{"formula": "PBrCl₄", "sg": "P4/nmm", "xc": "r2SCAN+rVV10", "mean atomic volume [Å³/atom]": 27.6}